DFT results

Formula & Symmetry & Method & States at the Fermi level [per eV per atom] \\
\hline
nickel ruthenium zinc germanide (NiRuZnGe) & Pmmm, no. 47 & r2SCAN meta-GGA & 0.39 \\